DFT results

Compound, Space group, System, lab value, Theory, Remark, Result
Cs5K3S2Se2, Cm, -, -, PET-OMAD-S (machine-learned potential), -, bulk modulus 16 GPa
Zr6AgIn intermetallic, Pm-3, -, -, WC, -, density of states within about 0.2 eV of the Fermi level 0.949 states/eV per atom
Re2CoSn3 intermetallic, Cmmm, -, -, PBEsol+DMFT, -, theoretical band gap 0.00 eV
cesium sodium indium hydride Cs2NaInH6, Fm-3m, pressure: 3 GPa, -, GGA-PBEsol, -, static permittivity 9.3
NiWO4 (nickel tungstate), P2/c, "biaxial ε∥ = +0.75%, (010) plane", "unstrained NiWO4 (wolframite, P2/c): band gap = 2.97 eV", B1WC, not the ground state, theoretical band gap 2.96 eV
In2SeBr3Cl, Fmm2, -, -, GGA-PBEsol, -, volume 31.9 Å³/atom
yttrium hafnium phosphide Y2HfP3, I4/mmm, -, -, MACE-MPA-0 (machine-learned potential), -, shear modulus (Hill average) 73.11 GPa; Young's modulus (Hill average) 178.6 GPa; elastic constant C11 194.3 GPa; elastic constant C12 90.88 GPa; elastic constant C13 30.30 GPa; elastic constant C33 269.7 GPa
N2S3O2, C2/c, at 6 GPa, -, PET-OMat-S+D3(BJ) (machine-learned potential), without LO-TO splitting, top optical phonon 1109 cm-1
Pb3CdSSe3, Imm2, +0.5% biaxial strain in the (001) plane, -, HSE, -, theoretical smallest direct gap 1.592 eV
Ta2V3C2N3, P-6m2, -, -, vdW-DF-cx, -, density of states within about 0.2 eV of the Fermi level 0.526 states/eV per atom
NbAuAg, Cmme, -, -, PBEsol+DMFT, -, largest lasting moment of a d shell in the paramagnet 0.105 μB; largest instantaneous moment of a d shell 1.744 μB; mass enhancement of the quasiparticles 1.077
Ru5Co intermetallic, P4/mmm, -, -, PBEsol+DMFT, -, largest lasting moment of a d shell in the paramagnet 0.464 μB; largest instantaneous moment of a d shell 1.589 μB; mass enhancement of the quasiparticles 1.382
SrZn2AlGe, Fmm2, -, -, GGA-PBEsol, doubtful: it relaxed to a cell whose proportions differ from the given one's by over 8%, density of states within about 0.4 eV of the Fermi level 0.237 states/eV per atom; highest zone-centre vibration of the computed cell 326.3 cm⁻¹
TiMoNi2Zn2 intermetallic, P-3m1, -, -, HSEsol+SOC, -, theoretical band gap 0.00 eV
strontium lanthanum silicide Sr2LaSi6, P6/mmm, -, -, PET-OMat-S (machine-learned potential), -, energy of formation -0.41 eV/atom
BeZnCd4Te6, Cm, -, -, r²SCAN, -, mean distance from the Te site to its first shell of neighbours 2.711 Å
Na2SnTeO6, R3, -, -, HSE, -, theoretical band gap 4.44 eV
ZrAl3-type Pd3In, I4/mmm, -1% uniaxial strain along [001], -, HSE, without LO-TO splitting, top optical phonon 202 cm-1
gold copper aluminum selenide AuCuAl2Se4, I-4, +2.25% shear deformation between [100] and [001], -, SevenNet-0 (machine-learned potential), -, energy relative to the unstrained cell 0.806 meV/atom; shear stress 0.490 GPa
InNbO4 (indium niobate), Pnc2, "biaxial ε∥ = +1.2%, (001) plane", -, r²SCAN, -, static permittivity 20.2
francium potassium bromide FrK4Br5, Immm, -, -, PBEsol0, -, theoretical band gap 5.77 eV
TiPt2 intermetallic, Cmcm, -, -, EAM (force field), -, shear modulus (Hill average) 43.74 GPa; Young's modulus (Hill average) 122.6 GPa; Poisson's ratio (Hill average) 0.402; longitudinal speed of sound in a polycrystal 4.165 km/s; transverse speed of sound in a polycrystal 1.688 km/s; elastic Debye temperature 226.8 K
Sr3MgIn2 intermetallic, P4/mmm, -, -, r²SCAN, -, energy of formation -0.38 eV/atom
MoNb3C2N2, P3m1, -, -, HSE12+SOC, -, theoretical band gap 0.00 eV